* a-C:H with 36 at.% H (modeled as C96H54), reaction C=C + HF → C(F)-CH of one molecule with one C=C bond, at one 1.34 Å bond picked for a low transition state, with the attacked C bonded to 3 C, and the double bond's other C to 1 H and 2 C at angles of 116° and 128° to the bond, at the transition state: r²SCAN+rVV10 (remark: the glass is a bond-switching model) attacked-C Bader charge -0.03 e, Bader charge of the double bond's other C -0.06 e, QTAIM charge of the molecule's F atom -0.78 e, Bader effective charge of the H atom that undergoes transfer 0.31 e